Computed values

crystal & system & functional & remark & result \\
\hline
interstitial O near the interface of amorphous SiO2 on monolayer MoS2 & 0.1 Å into the monolayer MoS2 from interface 1, bonded to 1 S at charge 0, bonded to 1 S at charge -2 & HSE06+D3(BJ) & one site in one model; a charge may be bound only by the small cell & total spin moment in charge state -1 1 μ_B; shortest bond distance from the O atom, to a neighbouring S, charge state -1 1.485 Å; partial charge of the oxygen atom from intrinsic atomic orbitals, charge state -1 -0.87 e; largest atomic Hirshfeld spin population, on Mo, charge state -1 0.41 μ_B \\
Hf on Si's site near the interface of SiO2 on the polar faces of 4H-SiC & 2.5 Å into the amorphous SiO2 from interface 2, the C face, (000-1), of 4H-SiC against SiO2, at a site bonded to 1 C + 3 O & hybrid DFT (HSE06) & one site in one model; its rebonding leaves an atom further out short of a bond & total spin moment in charge state -2 0.00 μ_B; shortest bond distance from the Hf atom, to a neighbouring O, charge state -2 1.916 Å; partial charge of the hafnium atom from intrinsic atomic orbitals, charge state -2 1.57 e \\